DFT results

* O2* on dmpd-precovered Ru(10-15) (1.2 dmpd/nm²), 1.69 nm² cell, dmpd: 2,4-dimethylpentadienyl: r2SCAN+rVV10//rev-vdW-DF2 (remark: the same calculation in rev-vdW-DF2 missed its lab check on clean surfaces; an adsorbed state may be short-lived; it may split as it lands) E_ads (negative if bound) -2.81 eV